First-principles data

With r2SCAN, we obtain for CoTi4Se8 (C2/m, monoclinic) a ΔHf of -1.20 eV per atom.
Calculations on Sc3CoC4 (Immm, orthorhombic) with r2SCAN+rVV10 yield a ΔHf of -0.56 eV per atom.